Simulation summary

crystal	space group	method	bulk modulus [GPa]
tetragonal Ag2Hf	No. 129	DFT-LDA	144
AgZnSn	F-43m	DFT (PBEsol)	71